DFT results

Rb2In2As2O [C2/m] / rSCAN (remark: doubtful: it includes the strain energy of another functional's geometry) / enthalpy of formation: -0.91 eV atom⁻¹
Ge3C2 [Imm2] / PBEsol / enthalpy of formation: 0.49 eV atom⁻¹
Ca4Mg6Zn3In [P1] / PBEsol / enthalpy of formation: -0.19 eV atom⁻¹
TiV3 [Cmcm] / MS1 (remark: doubtful: it includes the strain energy of another functional's geometry) / enthalpy of formation: 0.07 eV atom⁻¹
La9Co2NiBi3 [P-3m1] / r2SCAN / enthalpy of formation: -0.54 eV atom⁻¹
O3-type sodium titanium disulfide / LDA (remark: doubtful: it includes the strain energy of another functional's geometry) / enthalpy of formation: -1.51 eV atom⁻¹
ordered LaIn0.5Ga0.5 [Fm-3m] / rev-vdW-DF2 (remark: doubtful: it includes the strain energy of another functional's geometry) / enthalpy of formation: -0.53 eV atom⁻¹
CsSnSbBr6 [P312] / PBEsol / enthalpy of formation: -1.08 eV atom⁻¹